* FeBiO4 (space group I4_1md, #109): DFT (PBEsol) density of states within about 0.4 eV of the Fermi level 0.215 states/eV per atom, spin polarisation near the Fermi level -32.74 %, largest spin moment on one atom 2.546 μB
* CrIr (space group P-6m2, #187): DFT (r2SCAN) density of states within about 0.4 eV of the Fermi level 0.895 states/eV per atom
* Ta2V2CrRh (space group Pm): DFT (r2SCAN) density of states within about 0.4 eV of the Fermi level 0.707 states/eV per atom, energy of mixing from V4CrRh and Ta4CrRh in the Cmmm structure 30.24 meV/atom
* Mo6IrCu (space group Pm-3, #200), platinum substitutional on copper (Pt_Cu), 1 in 4: r2SCAN+SOC density of states within about 0.4 eV of the Fermi level 0.944 states/eV per atom
* C15 TiCo2 (space group Fd-3m, #227): MS-PBEl density of states within about 0.4 eV of the Fermi level 1.318 states/eV per atom
* delta-AuSn, titanium substitutional on tin (Ti_Sn), 25% Ti: DFT (PBEsol) density of states within about 0.4 eV of the Fermi level 0.590 states/eV per atom
* SrGa6 (space group P4/mmm, #123), neutral interstitial hydrogen atom (H_i), 28-atom cell: HSEsol density of states within about 0.4 eV of the Fermi level 0.260 states/eV per atom
* C14 YRu2: r2SCAN+SOC density of states within about 0.4 eV of the Fermi level 1.016 states/eV per atom
* fluorite-type PtGa2: DFT (PBEsol) (remark: doubtful) density of states within about 0.4 eV of the Fermi level 0.356 states/eV per atom
* ZrTaIr2 (space group P4/mmm, #123), neutral iridium-site vacancy (V_Ir), 32-atom cell: hybrid DFT (HSE06) density of states within about 0.4 eV of the Fermi level 0.520 states/eV per atom
* Ti4O5 (space group I4/m, #87), niobium substitutional on titanium (Nb_Ti), 1 in 16: r2SCAN+SOC density of states within about 0.4 eV of the Fermi level 0.435 states/eV per atom
* RhIn2 (space group P4/mmm), Pd substituting for Rh, 1 in 8: hybrid DFT (HSE06) density of states within about 0.4 eV of the Fermi level 0.387 states/eV per atom
* SrLa2Ag (space group P4mm, #99): DFT (PBEsol) density of states within about 0.4 eV of the Fermi level 1.165 states/eV per atom
* In2AlN2As (space group P3m1): DFT (PBEsol) density of states within about 0.4 eV of the Fermi level 0.091 states/eV per atom
* AgCu3Al12 (space group Fmmm), Pd substituting for Cu (next to 4 Ag and 8 Al), 1 in 6: TM density of states within about 0.4 eV of the Fermi level 0.302 states/eV per atom
* Cd4Au4In3Sn (space group P-43m, #215): DFT (PBEsol) density of states within about 0.4 eV of the Fermi level 0.340 states/eV per atom
* Sc2Te5S (space group Cm, #8): DFT (LDA) (remark: doubtful) density of states within about 0.4 eV of the Fermi level 0.311 states/eV per atom
* Cu5AlP (space group P4/mmm, #123), tellurium substitutional on phosphorus (Te_P), 1 in 4: DFT (r2SCAN) density of states within about 0.4 eV of the Fermi level 0.309 states/eV per atom
* In3SbSe2 (space group I4/mmm, #139), neutral selenium self-interstitial (Se_i), 30-atom cell: DFT (r2SCAN) density of states within about 0.4 eV of the Fermi level 0.301 states/eV per atom
* Cu3AsS4 (space group P-43m, #215), cobalt substitutional on arsenic (Co_As), 1 in 4: DFT (r2SCAN) density of states within about 0.4 eV of the Fermi level 0.429 states/eV per atom
* Nb2AsP (space group Cm): DFT (r2SCAN) density of states within about 0.4 eV of the Fermi level 0.249 states/eV per atom
* NbTi2Te2Se4 (space group C2/m, #12): MS-PBEl density of states within about 0.4 eV of the Fermi level 0.480 states/eV per atom
* In5Bi (space group R32, #155), neutral indium-site vacancy (V_In) (next to 3 Bi and 9 In), 24-atom cell: DFT (PBEsol) density of states within about 0.4 eV of the Fermi level 0.511 states/eV per atom
* AgZnBi (space group C2/m), neutral Bi-on-Ag antisite, 24-atom cell: DFT (PBEsol) density of states within about 0.4 eV of the Fermi level 0.319 states/eV per atom